Simulation summary

Crystal; Case; Method; Remark; Result
In2O3 in the amorphous state; "O atom (neighbours In at 2.06 Å (which has 5 O), In at 2.07 Å (5 O), In at 2.07 Å (6 O); 2.51 Å from the defect) at an O vacancy (charge 0; the missing O was bonded to 4 In; nearest metals In at 1.9 Å, In at 2.0 Å, In at 2.4 Å, In at 2.5 Å and In at 3.6 Å)"; HSE06 ΔSCF on r2SCAN geometries; "not checked against measurements; a learned potential made the glass; it may ionize in a larger cell"; ΔEB(O 1s) with respect to the pristine-film O average -0.11 eV
amorphous InGaZn4O7 with an amorphous Al2O3 overlayer; "O atom (bonded to 1 H at 0.96 Å, 1 Zn at 2.00 Å and 1 In at 2.29 Å; bonded to the added H; 6.0 Å into the amorphous InGaZn4O7 from the interface) at Sn on Zn's site with added H (charge +3; 6.2 Å into the amorphous InGaZn4O7 from the interface) in a stack"; PBEsol ΔSCF on HSE06 geometries; "atoms' shifts narrowly missed their lab check; one small model of the interface; includes a wider rearrangement of the stack"; "oxygen 1s binding energy minus its average over the interior of the amorphous InGaZn4O7 lacking the defect 2.33 eV; initial-state component of the O 1s binding-energy shift, referenced to the average peak position inside the pristine a-InGaZn4O7 1.59 eV; screening contribution to the O 1s binding-energy shift with respect to the average inside the a-InGaZn4O7 without the defect 0.74 eV"